Sr2NiCuSn4 in Amm2 | DFT (r2SCAN) | shear modulus G: 32.1 GPa | Young modulus: 81.6 GPa | transverse contraction ratio: 0.27 | calculated density: 6.45 g/cm³ | hydrostatic bulk modulus: 58.1 GPa | universal anisotropy index (5G_V/GR + KV/KR − 6): 0.24
Y6P2Se3S in C2/m, #12 | DFT (r2SCAN) | Vzz at the P nucleus: 0.26 ×10²¹ V/m² | asymmetry parameter of the electric field gradient at P: 0.62 | Vzz at the S nucleus: -0.37 ×10²¹ V/m² | asymmetry parameter of the electric field gradient at S: 0.02 | magnitude of e²qQ/h at the S site: 0.623 MHz | highest NQR transition frequency for S: 0.311 MHz
Y2MgRh5Ge2 in P4/mbm, #127 | DFT (r2SCAN) | avg. Bader vol. (Y): 14.3 Å3 | avg. Bader vol. (Mg): 6.0 Å3 | avg. Bader vol. (Rh): 21.8 Å3 | avg. Bader vol. (Ge): 13.3 Å3
Ba2IrPt3Sn4 in P-4m2, #115 | DFT (r2SCAN) | barium 5d density of states at the Fermi energy per eV per barium atom: 0.49 | iridium 5d density of states at the Fermi energy per eV per iridium atom: 1.06 | platinum 5d density of states at the Fermi energy per eV per platinum atom: 0.30 | tin 5s density of states at the Fermi energy per eV per tin atom: 0.044 | tin 5p density of states at the Fermi energy per eV per tin atom: 0.49